the aqueous cleavage of the Si-C bond of SiF-CH2 at a corner of the cage Si4(CH2)6, whose other corners bear H (a cluster model of SiC) by HF2⁻ (3 further explicit waters, etchant at 1 mol/L, associative path) was studied in PBE0-D3(BJ)/SMD//B3LYP-D4 (remark: this method missed its lab check; the change with temperature is unreliable), where its log₁₀(k_TST/s⁻¹) per bond (80 °C, [etchant] = 1 M) equals -13.2.
Within ωB97M-V//ωB97X-D3(BJ), gaseous AlMe3(PH3) (name: trimethyl(phosphine)aluminium) (remark: not checked against measurements; the ion is at best metastable; a dipole-bound anion wouldn't show in this basis) is found to have an adiabatic electron affinity (EA_a) of -0.24 eV.
Within r²SCAN+rVV10, wurtzite AlN with Lu on 33.3% of the cation sites ((0001) film at -2% biaxial strain, one quasi-random Al32Lu16N48 cell, uniform polarization reversal through the layered hexagonal structure) is found to have a mean anion travel with respect to the cation sublattice of 1.222 Å and an effective charge of an anion over its travel of -2.94 e.
Within r²SCAN + dilute-defect thermodynamics with r²SCAN vibrations, a Zr-site vacancy (VZr) in hexagonal Zr4Al3 (P6/mmm, No. 191) (Wyckoff multiplicity 2, site symmetry 6mm) (remark: this method missed its lab check on diffusion in compounds; uses lower magnetic states in which it wasn't relaxed) is found to have a log10 c_eq (per lattice site) at 400 °C, stoichiometric composition of -16.6, a log₁₀ of the thermal-equilibrium defect concentration per lattice site at 400 °C for an 0.2 at.% Al excess of -13.1 and a log₁₀ of the thermal-equilibrium defect concentration per lattice site at 400 °C for an 0.2 at.% Zr excess of -20.1.
the gas-phase reaction CH3CH(CH3)NCHCHNC(CH2)CH3 → CH3CHNCHCHNC(CH2)CH3 + CH3 was studied in a collision-limit estimate on ωB97M(2)//PBE0-D3(BJ) with Lindemann falloff (remark: not checked against measurements), where its log10(k_max / s⁻¹) at 300 °C in 100 Pa N2, with k_max an upper bound on the rate constant equals -8.9.
the bcc Mo(110) / Al3-terminated C15 Al2Ca(111) junction (bottom → top, 12:3 surface cells, ε_max = 2.6%, close-packed rows ∥) was studied in RPBE (remark: the same calculation in r2SCAN missed its lab check; an idealized interface), where its W_ad of the Mo/Al2Ca interface with Mo below equals 3.18 J m⁻².
Within harmonic transition-state theory on RPBE//rev-vdW-DF2, AlBrCl2* → AlCl2* + Br* on the Al-terminated Al3Ti(110) surface is found to have a base-10 logarithm of the forward reaction rate constant in s⁻¹ at 200 °C of 11.0, a base-10 logarithm of the forward reaction rate constant in s⁻¹ at 300 °C of 11.3, a base-10 logarithm of the forward reaction rate constant in s⁻¹ at 400 °C of 11.5, a log10 of the reverse rate coefficient in s⁻¹ per surface site at 300 °C, for unit coverages of the reacting species of 11.0 and a reactive sticking coefficient at 300 °C (log10) of 0.0.
Within r²SCAN + Boltzmann transport, B27 TiSi (remark: this method missed its lab check) is found to have a ρ_ph along the a axis at 673 K of 55.0 micro-ohm cm, a b-axis phonon-limited resistivity at 673 K of 53.1 micro-ohm cm, a c-axis phonon-limited resistivity at 673 K of 53.0 micro-ohm cm and an average electrical resistivity over crystal directions at 673 K, phonon scattering only of 53.7 micro-ohm cm.
vapor-phase SnCl2(OH)2 splitting into neutral SnCl2(OH) and OH fragments was studied in B2GP-PLYP-D3(BJ)//ωB97X-D3(BJ) (remark: not checked against measurements), where its bond dissociation energy at 0 K equals 3.62 eV.
Within r²SCAN+rVV10, perovskite-phase CaZrO3 ((110) thin film at a biaxial misfit strain of +2%, Pnma symmetry) (remark: not checked against measurements) is found to have a Zr-site ECoN of 6, a largest deviation of Zr from its ideal lattice site of 0.00 Å and a largest deviation of O from its ideal lattice site of 0.63 Å.
The reaction C5H14NSi* + H2O → SiMe3(NMe2) + OH* at a full inhibitor layer of (dimethylamino)trimethylsilane (bound by SiMe3(NMe2) → SiC5H14N* + ½ H2; 2.0 per nm²) on clean W(110) surface (surface cell area 1.48 nm²) was studied in r²SCAN+rVV10 (remark: this method missed its lab check on layers' densities and losses), where its barrier height measured from the adsorbed state equals 0.61 eV, its E_TS relative to the separated reactants equals 0.29 eV, its reaction energy with the products still adsorbed, referenced to the separated reactants equals -0.66 eV, its overall energy change of reaction from isolated reactants to isolated products equals 0.43 eV, its reaction energy including product desorption, relative to the separated reactants, with the surface annealed equals 0.10 eV and its by-product desorption energy equals 1.09 eV.
A Zn atom (bonded to 4 O at 1.92 to 2.08 Å) in amorphous oxide with a metal composition of In:Ga:Zn = 2:1:2 (sample 2, generated by quenching, no defect introduced) was studied in HSE06 on r²SCAN geometries (remark: such values missed their lab check; a learned potential made the glass), where its zinc-67 quadrupolar coupling C_Q equals -17.7 MHz.
Within PBEsol on r²SCAN+rVV10 geometries, SrTiO3 (perovskite, 4 f.u. cell, 1 La in place of Sr, 1 Al in place of Ti) (lowest arrangement found, (001) film clamped to the lattice of SrMoO3, space group P1, pseudocubic axes a ≤ b) (remark: not checked against measurements; for one orientation of the dopants) is found to have a site-averaged aa component of the Ti Born effective charge tensor of 6.05 e, a bb component of the Born effective charge tensor averaged over Ti sites of 6.06 e, a site-averaged BEC of Ti along c of 6.62 e, a site-averaged aa component of the Al Born effective charge tensor of 3.91 e, a bb component of the Born effective charge tensor averaged over Al sites of 3.94 e and a site-averaged BEC of Al along c of 3.98 e.
An In atom (with a share of the trapped electrons; neighbours O at 2.16, 2.18 and 2.22 Å; nearest metal In at 2.90 Å; 2.62 Å from the defect) at interstitial H (charge -1; as a hydroxyl; nearest metals In at 2.4 Å, In at 2.5 Å, In at 2.5 Å, In at 2.6 Å and In at 3.1 Å) in amorphous oxide with a metal composition of In:Ga:Zn = 10:1:1 was studied in HSE06 ΔSCF on r²SCAN geometries (remark: not checked against measurements; a learned potential made the glass; it may ionize in a larger cell; metals trap two of the electrons, and in HSE06 such forms are almost never as stable as charge +1; includes a lasting rearrangement of the glass; without the cell's charged background, about 0.2 eV higher per unit of positive charge), where its In 3d BE shift vs. mean In BE of the defect-free film equals -0.61 eV.
Within rev-vdW-DF2, AlBr2I* → AlBr2* + I* on the Al-terminated Al3Ta(110) surface is found to have an Al-I bond length in the transition state (breaking bond) of 4.92 Å, a magnitude of the imaginary vibrational wavenumber at the saddle point, slab kept rigid of 18 cm^-1, a q_ads(TS), net Bader charge of -1.10 e and a ZPE correction to E_a,fwd of 0.00 eV.
Si-Si bond oxidation in an aqueous medium with HO2⁻ as the oxidant (silicon represented by a SiH(SiH3)F-SiH3 cluster) (1 M etchant, +3 explicit H2O, multi-step oxidation) was studied in r²SCAN-D4/SMD//B3LYP-D4 (remark: this method missed its lab check; no saddle was found, so a constrained structure stands in for it), where its ΔG_TS1 relative to the sum of the isolated reactants (Si–O bond making, T = 25 °C) equals 19.7 kJ mol⁻¹.
Within transition-state theory on r²SCAN+rVV10, the reaction H* + H* → H2(g) (recombinative desorption) at two bonded surface atoms (Si-H and Si-H) on H-covered Si(110) (1.25 nm² cell) (remark: this method missed its lab check on barriers) is found to have a common logarithm of the reaction rate constant over the barrier (s⁻¹) at T = 400 °C of -7.3, a common logarithm of the reaction rate constant over the barrier (s⁻¹) at T = 600 °C of -2.5, a common logarithm of the reaction rate constant over the barrier (s⁻¹) at T = 800 °C of 0.5 and a common logarithm of the reaction rate constant over the barrier (s⁻¹) at T = 1000 °C of 2.6.
Within r²SCAN+rVV10, the Si interstitial (Si_i) in 2H-MoS2 (P63/mmc, No. 194) is found to have a shortest Si–S bond length, q = -2 of 1.94 Å.
the gas-phase reaction YI3 → YI2 + I was studied in r²SCAN-D4//PBE0-D3(BJ) (remark: not checked against measurements), where its ΔH_diss(298 K) of the bond equals 372.5 kJ mol⁻¹.
A free-standing wire, 0.61 nm across and running along [111], of cubic Al3Sc (Pm-3m, No. 221) (12 atoms per unit cell, composition Al9Sc3) was studied in r2SCAN meta-GGA, where its fractional coordination loss 1 − ⟨Z⟩/Z_bulk of the ideal cut (neighbors within 3.47 Å) equals 46 % and its fraction of undercoordinated atoms in the ideal bulk-cut structure equals 100 %.
Within r2SCAN meta-GGA, a Zn atom (bonded to 4 O; 2.54 Å from the defect) at interstitial H (charge -1; as H on metal; nearest metals Zn at 1.6 Å, Zn at 1.7 Å, Zn at 2.5 Å, Zn at 2.9 Å and Zn at 3.1 Å) in a-InGaZnO4 (low density, 5.53 g/cc) (remark: not checked against measurements; a learned potential made the glass; usually not the lowest form at this charge; includes a lasting rearrangement of the glass; without the cell's charged background, about 0.2 eV higher per unit of positive charge; with the core hole its sign may differ) is found to have an initial-state chemical shift of the Zn 1s binding energy from its mean in the defect-free film of -0.13 eV and a Zn 1s BE shift (initial state only, same atom, defective minus pristine) of -0.12 eV.
Within DD-PBE0 on HSE06 geometries, La on Zr's site in HfZrO4 (Pc) (polar orthorhombic phase, Hf and Zr in alternate (001) planes, charge 0, spin 1/2, about C1 symmetry, nucleus: Zr with 7 O at 2.02 to 2.28 Å, 2.12 Å from the atom with the most spin) (remark: a lower, rearranged state exists) is found to have an e²qQ/h (⁹¹Zr) of 37.0 MHz and a Voronoi spin population of the atom of -0.013 electrons.
the decomposition of surface-bound CH3CH2O to surface-bound CH3CHO and hydrogen adatom on Cu(111) was studied in rev-vdW-DF2 (remark: this method missed its lab check), where its forward barrier E_a,fwd, referenced to the adsorbed reactant equals 1.17 eV.
the reaction Mo(N(CH3)2)* → Mo* + N(CH3)2* on Si-terminated Mo3Si(110) was studied in r²SCAN+rVV10//rev-vdW-DF2 (remark: the same calculation in rev-vdW-DF2 missed its lab check), where its forward barrier E_a,fwd, referenced to the adsorbed reactant equals 0.81 eV.
Within rev-vdW-DF2, SiC* → C* + Si* on Ir(211) (remark: this method missed its lab check) is found to have a forward barrier E_a,fwd, referenced to the adsorbed reactant of 0.39 eV.
Within HSE06 hybrid DFT, Mn replacing Si (MnSi) in beta-Si3N4 (P63/m, No. 176) (charge -2, spin 5/2, about Cs symmetry, nucleus: Mn with 4 N at 1.97 to 1.99 Å, part of the defect and with the most spin) (remark: transition-metal guests' couplings missed their lab check; the orbital term is left out, and may be large) is found to have a ⁵⁵Mn isotropic hyperfine coupling constant of -111 MHz and an A_aniso(⁵⁵Mn) (A∥ = A_iso + 2A_aniso) of -1.20 MHz.
Within r²SCAN+rVV10//rev-vdW-DF2, the reaction Ru(EtCp)(dmpd)* + O* → Ru(EtCp)* + CH3C(CH2)CHC(CH2)(CH3)O* on Ru(10-15) (dmpd: 2,4-dimethylpentadienyl) (remark: this method puts whole depositions too far uphill) is found to have a ΔE of reaction with adsorbates at infinite separation of -0.75 eV.
Interstitial N neighboring interstitial N (N_i–N_i) in AlN (lowest-energy configuration for each charge state) was studied in r2SCAN meta-GGA (remark: not checked against measurements), where its lowest principal value of the elastic dipole tensor for q = +1, E_F = E_VBM (positive = expansive) equals 15.7 eV, its elastic dipole tensor, middle principal component, q = +1, E_F at VBM, positive if the defect expands the lattice equals 18.7 eV and its maximum principal elastic dipole, charge +1, E_F − E_VBM = 0 (positive for expansion) equals 40.1 eV.
Within scalar-relativistic r²SCAN, an isolated neutral Al–Tc atom pair (lowest electronic state found, unrestricted calculation) is found to have a number of unpaired electrons (n_α − n_β) at r = 0.2 Å of 2, a number of unpaired electrons (n_α − n_β) at r = 0.25 Å of 2, a number of unpaired electrons (n_α − n_β) at r = 0.3 Å of 2, a number of unpaired electrons (n_α − n_β) at r = 0.35 Å of 2, a number of unpaired electrons (n_α − n_β) at r = 0.4 Å of 0.00 and a number of unpaired electrons (n_α − n_β) at r = 0.45 Å of 0.00.
Within ωB97M-V/C-PCM//B3LYP-D4, the aqueous cleavage of the Si-O bond of Si(NH2)(OH)2-OSiH3 (a cluster model of silicon oxynitride) by HF with H3O⁺ (3 further explicit waters, etchant at 1 mol/L, its parts already together, associative path) (remark: this method missed its lab check; probably overstates the barrier, as another protonated group would leave first) is found to have a Gibbs free energy of activation ΔG‡ at 25 °C for the greatest climb from the reactants or any previously reached minimum of 31.5 kJ mol⁻¹ and a log₁₀(k_TST/s⁻¹) per bond (25 °C, [preassociated etchant] = 1 M) of 7.3.
Within harmonic transition-state theory on r²SCAN+rVV10//rev-vdW-DF2, AlClF2(ads) → AlF2(ads) + Cl(ads) on Al-terminated γ-TiAl(110) (remark: the same calculation in rev-vdW-DF2 missed its lab check on barriers; the slab's lower magnetic state isn't used) is found to have a base-10 logarithm of the forward reaction rate constant in s⁻¹ at 200 °C of 6.8, a base-10 logarithm of the forward reaction rate constant in s⁻¹ at 300 °C of 7.9, a base-10 logarithm of the forward reaction rate constant in s⁻¹ at 400 °C of 8.6, a log10 of the reverse rate coefficient in s⁻¹ per surface site at 300 °C, for unit coverages of the reacting species of 11.9 and a reactive sticking coefficient at 300 °C (log10) of 0.0.
rutile TiO2 with 2 Al_Ti and 1 V_O per 16-f.u. cell (epitaxial (101) film at 50% of the coherent strain on MoO2, lowest in energy of the configurations tested, P1, referred to ideal rutile axes) was studied in r²SCAN+rVV10 (remark: this method missed its lab check; the rutile cell can't hold a distortion that may lower it; for one orientation of the dopants; the cell is polar, so this may be a frozen ferroelectric's response; r2SCAN+rVV10 missed a lab check of how strain shifts anatase's soft mode; undoped rutile TiO2 comes out much too soft), where its ω_soft (E ∥ a) equals 77 cm^-1, its soft-mode frequency along the b axis equals 77 cm^-1, its soft TO mode frequency for E ∥ c equals 77 cm^-1, its soft-mode fraction of the ionic dielectric constant along a equals 0.20, its fraction of the b-axis ionic permittivity due to the soft mode equals 0.30 and its relative contribution of the soft mode to the lattice dielectric constant along c equals 0.54.